crystal & symmetry & case & method & result \\
\hline
rhombohedral Li4NCl & R-3m, rhombohedral & (0001) in-plane biaxial strain of -2% & DFT-PBEsol & lowest zone-center optical phonon frequency (negative if imaginary) 142.6 cm⁻¹; mean high-frequency relative permittivity 4.138 \\
YSc4N5 & R-3m & - & DFT-PBEsol & lowest zone-center optical phonon frequency (negative if imaginary) 115.8 cm⁻¹ \\
trigonal TiSiO4 & P-3m1, trigonal & - & rigid-ion Morse (force field) & lowest zone-center optical phonon frequency (negative if imaginary) -172.9 cm⁻¹ \\
ZrSi5C3Ge3 & P3m1 & - & PET-OMAD-S (machine-learned potential) & lowest zone-center optical phonon frequency (negative if imaginary) -33.34 cm⁻¹ \\